Relaxed structures from a DFT study of the etch step (*N)2(*NH)SiF + FNO(g) → (*N)2SiF2 + *NH(NO) (FNO breaking the Si-N back bond (to *NH)) on β-Si3N4(0001) with 6.0 F and 6.0 NH per nm²

They can include metastable forms, forms that only their symmetry keeps from distorting, and reference structures, such as a clean host or a free molecule. Many lattices were held, and may come from another functional. Learned potentials proposed many of the starting structures, and made any amorphous part.

A slab (10 F, 27 H, 61 N, 1 O and 45 Si atoms), relaxed in r2SCAN+rVV10 with the first 60 atoms held:
144
Lattice="13.1581 0 0 -6.5791 11.3953 0 0 0 25" pbc="T T F"
H 10.907 0.976 6
H 6.859 1.361 6
H 1.971 1.461 6
H 4.328 4.775 6
H 0.28 5.159 6
H 8.55 5.26 6
H -2.251 8.573 6
H 6.859 8.958 6
H 1.971 9.058 6
H 4.546 1.866 6.36
H -0.657 2.727 6.36
H 9.269 3.005 6.359
H -2.033 5.664 6.36
H 5.922 6.525 6.36
H 2.689 6.803 6.359
H 4.546 9.463 6.36
H -0.657 10.323 6.36
H -3.89 10.602 6.359
N 8.772 0 7.197
Si 10.487 0.212 7.197
Si 7.731 1.379 7.197
Si 1.52 2.207 7.197
N -0.203 2.392 7.197
N 4.609 2.426 7.197
N 8.752 2.779 7.197
N 2.193 3.798 7.197
Si 3.908 4.011 7.197
Si 1.152 5.177 7.197
Si 8.099 6.006 7.197
N -1.97 6.225 7.197
N 6.376 6.191 7.197
N 2.173 6.577 7.197
N -4.386 7.597 7.197
Si -2.672 7.809 7.197
Si 7.731 8.975 7.197
Si 1.52 9.804 7.197
N -0.203 9.989 7.197
N 4.609 10.023 7.197
N -4.406 10.375 7.197
N 4.386 0 8.649
N 10.985 1.02 8.649
N 1.97 1.372 8.649
N 6.783 1.406 8.649
Si 5.059 1.591 8.649
Si -1.152 2.42 8.649
Si 9.251 3.586 8.649
N -2.193 3.799 8.649
N 4.406 4.818 8.649
N 0.203 5.205 8.649
N 8.549 5.171 8.649
Si -1.52 5.389 8.649
Si 5.427 6.218 8.649
Si 2.672 7.384 8.649
N 4.386 7.597 8.649
N -2.173 8.617 8.649
N 1.97 8.969 8.649
N 6.782 9.003 8.649
Si 5.059 9.188 8.649
Si -1.152 10.017 8.649
Si -3.908 11.183 8.649
Si 10.498 0.196 10.101
Si 7.735 1.369 10.087
Si 1.535 2.199 10.13
N 4.637 2.421 10.097
N 8.731 2.788 10.091
N 2.19 3.794 10.089
Si 3.907 3.994 10.085
Si 1.158 5.172 10.087
Si 8.073 6.016 10.089
N -1.958 6.236 10.085
N 6.348 6.178 10.108
N 2.168 6.584 10.094
N 8.767 7.597 10.102
Si -2.676 7.81 10.086
Si 7.739 8.984 10.092
Si 1.517 9.797 10.095
N -0.208 9.972 10.098
N 4.632 10.013 10.109
N -4.391 10.378 10.091
N 2.205 11.388 10.108
N -0.221 2.381 10.165
N 2.113 1.404 11.536
N 6.804 1.351 11.531
Si -1.285 2.465 11.546
Si 9.175 3.622 11.544
N 10.879 3.854 11.522
N 4.339 4.809 11.536
N 0.191 5.133 11.527
N 8.519 5.206 11.542
Si -1.52 5.41 11.537
N -2.202 8.616 11.531
N 1.994 8.971 11.535
N 6.803 8.98 11.544
Si -3.86 11.175 11.545
N 10.952 1.027 11.573
Si 5.089 1.587 11.562
Si 5.397 6.176 11.576
Si 2.674 7.378 11.558
N 4.39 7.582 11.65
Si 5.084 9.168 11.57
Si -1.143 9.985 11.567
N -2.151 11.385 11.646
N 4.656 2.507 12.935
N 8.696 2.739 12.933
N -1.979 6.286 12.929
N 2.152 6.465 12.906
N -0.134 9.922 12.948
N 4.585 10.051 12.939
N -4.327 10.258 12.909
Si 10.464 0.189 13.011
F 0.385 0.735 13.038
Si 7.735 1.338 12.974
Si 3.809 3.97 12.954
Si 1.158 5.096 12.957
Si 8.088 6.017 12.994
N 6.402 6.139 12.965
Si -2.706 7.819 12.974
Si 7.755 8.959 12.978
Si 1.552 9.791 12.981
Si 1.593 1.932 13.137
N 2.104 3.661 13.087
N 8.761 7.578 13.139
N 2.191 11.377 13.125
N -0.862 2.891 13.295
H 4.662 1.976 13.798
H 8.905 3.18 13.821
H -1.671 3.301 13.766
H -1.774 5.847 13.818
H 5.918 6.355 13.829
H 2.55 6.763 13.789
H 4.691 9.557 13.818
H -0.603 10.165 13.813
H -3.882 10.541 13.774
N 0.08 2.581 14.154
F 4.218 4.826 14.241
F 2.05 8.958 14.247
F 10.92 0.951 14.329
F 2.487 1.309 14.305
F 6.791 1.337 14.258
F 0.238 5.245 14.256
F 8.591 5.174 14.258
F -2.219 8.621 14.263
F 6.804 8.991 14.257
O -0.085 2.765 15.334

A slab (10 F, 27 H, 61 N, 1 O and 45 Si atoms), relaxed in r2SCAN+rVV10 with the first 60 atoms held:
144
Lattice="13.1581 0 0 -6.5791 11.3953 0 0 0 25" pbc="T T F"
H 10.907 0.976 6
H 6.859 1.361 6
H 1.971 1.461 6
H 4.328 4.775 6
H 0.28 5.159 6
H 8.55 5.26 6
H -2.251 8.573 6
H 6.859 8.958 6
H 1.971 9.058 6
H 4.546 1.866 6.36
H -0.657 2.727 6.36
H 9.269 3.005 6.359
H -2.033 5.664 6.36
H 5.922 6.525 6.36
H 2.689 6.803 6.359
H 4.546 9.463 6.36
H -0.657 10.323 6.36
H -3.89 10.602 6.359
N 8.772 0 7.197
Si 10.487 0.212 7.197
Si 7.731 1.379 7.197
Si 1.52 2.207 7.197
N -0.203 2.392 7.197
N 4.609 2.426 7.197
N 8.752 2.779 7.197
N 2.193 3.798 7.197
Si 3.908 4.011 7.197
Si 1.152 5.177 7.197
Si 8.099 6.006 7.197
N -1.97 6.225 7.197
N 6.376 6.191 7.197
N 2.173 6.577 7.197
N -4.386 7.597 7.197
Si -2.672 7.809 7.197
Si 7.731 8.975 7.197
Si 1.52 9.804 7.197
N -0.203 9.989 7.197
N 4.609 10.023 7.197
N -4.406 10.375 7.197
N 4.386 0 8.649
N 10.985 1.02 8.649
N 1.97 1.372 8.649
N 6.783 1.406 8.649
Si 5.059 1.591 8.649
Si -1.152 2.42 8.649
Si 9.251 3.586 8.649
N -2.193 3.799 8.649
N 4.406 4.818 8.649
N 0.203 5.205 8.649
N 8.549 5.171 8.649
Si -1.52 5.389 8.649
Si 5.427 6.218 8.649
Si 2.672 7.384 8.649
N 4.386 7.597 8.649
N -2.173 8.617 8.649
N 1.97 8.969 8.649
N 6.782 9.003 8.649
Si 5.059 9.188 8.649
Si -1.152 10.017 8.649
Si -3.908 11.183 8.649
Si 10.487 0.211 10.106
Si 7.731 1.37 10.087
Si 1.526 2.197 10.121
N 4.639 2.421 10.098
N 8.732 2.784 10.09
N 2.192 3.792 10.088
Si 3.905 3.993 10.081
Si 1.158 5.167 10.089
Si 8.084 6.01 10.088
N -1.951 6.234 10.092
N 6.358 6.175 10.103
N 2.164 6.584 10.095
N 8.769 7.594 10.099
Si -2.675 7.807 10.086
Si 7.741 8.983 10.088
Si 1.512 9.8 10.092
N -0.214 9.968 10.102
N 4.627 10.023 10.104
N -4.398 10.387 10.099
N 2.196 11.388 10.103
N -0.222 2.372 10.161
N 6.793 1.341 11.529
N 2.156 1.428 11.533
Si 9.22 3.601 11.538
N 10.927 3.813 11.509
N 4.341 4.828 11.522
N 0.201 5.125 11.545
N 8.555 5.196 11.536
Si -1.518 5.383 11.535
Si 2.678 7.388 11.548
N -2.222 8.624 11.534
N 1.993 8.976 11.531
N 6.792 8.959 11.527
N 10.896 1.037 11.589
Si 5.079 1.588 11.565
Si -1.204 2.4 11.644
Si 5.407 6.186 11.562
N 4.392 7.584 11.636
Si 5.078 9.168 11.553
Si -1.152 9.985 11.571
Si -3.874 11.19 11.556
N -2.161 11.38 11.675
F 0.066 1.371 12.552
N 4.677 2.542 12.93
N 8.702 2.737 12.933
Si 3.842 4.009 12.947
N 6.418 6.133 12.948
N -1.969 6.275 12.929
N 2.161 6.503 12.91
N 4.591 10.046 12.928
N -4.463 10.323 12.919
Si 10.433 0.165 13.007
Si 7.731 1.34 12.967
Si 1.164 5.147 12.972
Si 8.105 6.012 12.977
Si -2.699 7.806 12.97
Si 7.728 8.939 12.964
Si 1.535 9.781 12.98
N -0.149 9.896 12.953
Si 1.659 2.055 13.112
N 2.127 3.726 13.087
N 8.766 7.582 13.126
N 2.164 11.365 13.124
N -1.143 3.036 13.573
H 4.705 2.024 13.8
H 8.777 3.243 13.809
H 11.123 3.473 13.796
H -1.706 5.87 13.82
H 5.942 6.362 13.813
H 2.542 6.825 13.792
H 4.691 9.546 13.804
H -0.616 10.15 13.817
H -3.972 10.558 13.774
F 2.603 1.217 14.104
F 4.241 4.861 14.238
F 6.772 8.923 14.243
F 2.047 8.958 14.249
F 6.79 1.358 14.256
F 8.599 5.178 14.253
F 0.285 5.293 14.294
F -2.233 8.62 14.26
F 10.902 0.849 14.36
O 0.619 2.3 14.624
N -0.545 2.82 14.674

A slab (10 F, 27 H, 61 N, 1 O and 45 Si atoms), relaxed in r2SCAN+rVV10 with the first 60 atoms held:
144
Lattice="13.1581 0 0 -6.5791 11.3953 0 0 0 25" pbc="T T F"
H 10.907 0.976 6
H 6.859 1.361 6
H 1.971 1.461 6
H 4.328 4.775 6
H 0.28 5.159 6
H 8.55 5.26 6
H -2.251 8.573 6
H 6.859 8.958 6
H 1.971 9.058 6
H 4.546 1.866 6.36
H -0.657 2.727 6.36
H 9.269 3.005 6.359
H -2.033 5.664 6.36
H 5.922 6.525 6.36
H 2.689 6.803 6.359
H 4.546 9.463 6.36
H -0.657 10.323 6.36
H -3.89 10.602 6.359
N 8.772 0 7.197
Si 10.487 0.212 7.197
Si 7.731 1.379 7.197
Si 1.52 2.207 7.197
N -0.203 2.392 7.197
N 4.609 2.426 7.197
N 8.752 2.779 7.197
N 2.193 3.798 7.197
Si 3.908 4.011 7.197
Si 1.152 5.177 7.197
Si 8.099 6.006 7.197
N -1.97 6.225 7.197
N 6.376 6.191 7.197
N 2.173 6.577 7.197
N -4.386 7.597 7.197
Si -2.672 7.809 7.197
Si 7.731 8.975 7.197
Si 1.52 9.804 7.197
N -0.203 9.989 7.197
N 4.609 10.023 7.197
N -4.406 10.375 7.197
N 4.386 0 8.649
N 10.985 1.02 8.649
N 1.97 1.372 8.649
N 6.783 1.406 8.649
Si 5.059 1.591 8.649
Si -1.152 2.42 8.649
Si 9.251 3.586 8.649
N -2.193 3.799 8.649
N 4.406 4.818 8.649
N 0.203 5.205 8.649
N 8.549 5.171 8.649
Si -1.52 5.389 8.649
Si 5.427 6.218 8.649
Si 2.672 7.384 8.649
N 4.386 7.597 8.649
N -2.173 8.617 8.649
N 1.97 8.969 8.649
N 6.782 9.003 8.649
Si 5.059 9.188 8.649
Si -1.152 10.017 8.649
Si -3.908 11.183 8.649
Si 10.503 0.192 10.09
Si 7.75 1.368 10.083
Si 1.511 2.188 10.147
N -0.22 2.394 10.088
N 4.628 2.423 10.1
N 8.747 2.789 10.094
N 2.191 3.778 10.124
Si 3.904 4.003 10.089
Si 1.159 5.168 10.093
Si 8.082 6.018 10.089
N -1.946 6.229 10.099
N 6.355 6.193 10.103
N 2.169 6.583 10.099
N -4.383 7.6 10.104
Si -2.666 7.809 10.094
Si 7.739 8.983 10.094
Si 1.514 9.795 10.099
N -0.212 9.984 10.102
N 4.632 10.01 10.109
N -4.397 10.389 10.103
N 2.211 11.383 10.107
N 10.987 1.034 11.533
N 6.822 1.338 11.524
Si -1.253 2.471 11.458
N 4.327 4.863 11.517
N 0.211 5.123 11.535
N 8.537 5.201 11.535
N -2.201 8.634 11.538
N 1.989 8.971 11.542
N 6.797 8.967 11.541
N 1.945 1.352 11.624
Si 5.117 1.612 11.559
Si 9.198 3.616 11.556
N 10.91 3.839 11.604
Si -1.499 5.405 11.563
Si 5.406 6.212 11.568
Si 2.657 7.368 11.578
Si 5.08 9.184 11.58
Si -1.151 10.016 11.573
Si -3.892 11.173 11.576
N 4.404 0.023 11.664
N 4.377 7.601 11.681
F -0.286 2.672 12.714
N 4.806 2.625 12.897
N 8.694 2.738 12.933
N 6.42 6.154 12.948
N -1.955 6.302 12.941
N 2.115 6.45 12.932
N -0.126 9.962 12.947
N 4.631 10.109 12.947
N -4.402 10.281 12.941
Si 10.493 0.244 12.99
Si 7.748 1.336 12.972
Si 3.894 4.043 12.967
Si 1.154 5.043 12.983
Si 8.105 6.009 12.988
Si -2.693 7.826 12.981
Si 7.739 8.935 12.984
Si 1.561 9.809 12.983
N 8.774 7.577 13.135
N 2.223 11.388 13.132
N 2.203 3.679 13.182
Si 1.868 1.983 13.253
H 4.896 2.128 13.775
H 9.161 3.013 13.791
H -1.885 5.788 13.812
H 5.947 6.391 13.812
H 2.555 6.73 13.803
H 4.693 9.603 13.824
H -0.59 10.225 13.81
H -3.931 10.542 13.8
O 0.671 1.161 14.144
F 3.057 1.277 14.095
F 10.96 1.138 14.214
F 4.306 4.91 14.243
F 0.18 5.042 14.241
F 2.056 8.97 14.247
F 6.792 1.3 14.252
F 8.601 5.177 14.254
F -2.227 8.657 14.26
F 6.778 8.926 14.258
N 0.545 1.306 15.5
N 1.158 2.288 15.922
H 0.992 2.298 16.934

A slab (10 F, 27 H, 61 N, 1 O and 45 Si atoms), relaxed in r2SCAN+rVV10 with the first 60 atoms held:
144
Lattice="13.1581 0 0 -6.5791 11.3953 0 0 0 25" pbc="T T F"
H 10.907 0.976 6
H 6.859 1.361 6
H 1.971 1.461 6
H 4.328 4.775 6
H 0.28 5.159 6
H 8.55 5.26 6
H -2.251 8.573 6
H 6.859 8.958 6
H 1.971 9.058 6
H 4.546 1.866 6.36
H -0.657 2.727 6.36
H 9.268 3.005 6.359
H -2.033 5.664 6.36
H 5.922 6.525 6.36
H 2.69 6.803 6.359
H 4.546 9.463 6.36
H -0.657 10.323 6.36
H -3.89 10.602 6.359
N 8.772 0 7.197
Si 10.487 0.212 7.197
Si 7.731 1.378 7.197
Si 1.52 2.207 7.197
N -0.203 2.392 7.197
N 4.609 2.426 7.197
N 8.752 2.779 7.197
N 2.193 3.798 7.197
Si 3.908 4.011 7.197
Si 1.152 5.177 7.197
Si 8.099 6.006 7.197
N -1.97 6.225 7.197
N 6.376 6.19 7.197
N 2.173 6.577 7.197
N -4.386 7.597 7.197
Si -2.672 7.809 7.197
Si 7.731 8.975 7.197
Si 1.52 9.804 7.197
N -0.203 9.989 7.197
N 4.609 10.023 7.197
N -4.406 10.375 7.197
N 4.386 0 8.649
N 10.985 1.02 8.649
N 1.97 1.372 8.649
N 6.782 1.406 8.649
Si 5.059 1.591 8.649
Si -1.152 2.42 8.649
Si 9.251 3.586 8.649
N -2.193 3.798 8.649
N 4.406 4.818 8.649
N 0.203 5.205 8.649
N 8.549 5.171 8.649
Si -1.52 5.39 8.649
Si 5.427 6.218 8.649
Si 2.672 7.384 8.649
N 4.386 7.597 8.649
N -2.173 8.617 8.649
N 1.97 8.969 8.649
N 6.782 9.003 8.649
Si 5.059 9.188 8.649
Si -1.152 10.017 8.649
Si -3.908 11.183 8.649
Si 10.494 0.189 10.089
Si 7.749 1.362 10.077
N -0.233 2.375 10.144
N 4.627 2.425 10.098
N 8.73 2.786 10.086
N 2.192 3.775 10.132
Si 3.904 4.004 10.086
Si 1.155 5.162 10.1
Si 8.086 6.021 10.085
N -1.92 6.248 10.095
N 6.364 6.202 10.091
N 2.166 6.576 10.093
N -4.378 7.601 10.1
Si -2.661 7.81 10.094
Si 7.743 8.981 10.09
Si 1.508 9.792 10.096
N -0.218 9.98 10.104
N 4.633 10.012 10.101
N -4.403 10.396 10.105
N 2.204 11.376 10.094
Si 1.5 2.19 10.158
N 10.951 1.005 11.55
N 6.824 1.326 11.52
Si -1.304 2.469 11.53
Si 9.189 3.623 11.536
N 10.883 3.864 11.475
N 4.343 4.88 11.497
N 8.516 5.203 11.534
Si 5.42 6.226 11.548
N -2.215 8.638 11.541
N 1.979 8.961 11.536
N 6.805 8.972 11.537
N 1.975 1.367 11.644
Si 5.128 1.615 11.55
N 0.221 5.095 11.565
Si -1.499 5.4 11.553
Si 2.675 7.373 11.555
N 4.389 7.604 11.637
Si 5.089 9.177 11.557
Si -1.16 10.013 11.572
Si -3.889 11.165 11.577
N 4.403 0.027 11.657
N 4.853 2.663 12.874
N 8.72 2.725 12.918
N 6.417 6.18 12.938
N -1.957 6.291 12.934
N 2.184 6.447 12.905
N 4.613 10.06 12.929
Si 10.45 0.175 12.988
Si 7.754 1.333 12.964
Si 3.956 4.09 12.963
Si 1.204 5.064 12.995
Si 8.099 6.015 12.987
Si -2.689 7.813 12.983
Si 7.738 8.932 12.984
Si 1.529 9.781 12.98
N -0.153 9.936 12.951
N -4.429 10.303 12.954
N 8.775 7.579 13.138
N 2.184 11.357 13.113
N -0.761 2.646 13.173
N 2.272 3.694 13.209
Si 2.092 1.994 13.255
H -0.424 1.861 13.718
H 5.04 2.208 13.759
H 9.115 3.061 13.791
H -1.968 5.714 13.772
H 5.945 6.452 13.792
H 2.54 6.786 13.792
H 4.687 9.556 13.805
H -0.618 10.179 13.819
H -3.904 10.511 13.797
N -1.462 3.495 14.036
F 3.259 1.221 14.053
F 6.801 1.323 14.246
F 4.373 4.931 14.249
F 8.585 5.171 14.247
F 2.029 8.944 14.242
F 10.896 0.873 14.34
F 1.026 1.419 14.307
F 0.361 5.206 14.327
F -2.237 8.657 14.259
F 6.77 8.919 14.251
O -1.362 3.2 15.194
